With r2SCAN+rVV10, we obtain for NH2 on O-terminated TiN(111), with 1 ML O in the next-layer N sites and 1/3 of the O atoms capped by H (coverage 1.08 per nm², reacted: NH3 (with H from the surface, unbound)) (remark: not checked against measurements; an idealized termination; other products may be lower) a reactive adsorption energy from the gas (negative if exothermic) of -3.47 eV.